Formula & Symmetry & Functional & Result \\
\hline
monoclinic Ag₃Ni₂F₇ & Cm & r²SCAN+U & net magnetic moment 0.00 μB/atom \\
tetragonal Lu₂Pd₂Tl & P4/mbm & r²SCAN & volume 21.0 Å³/atom \\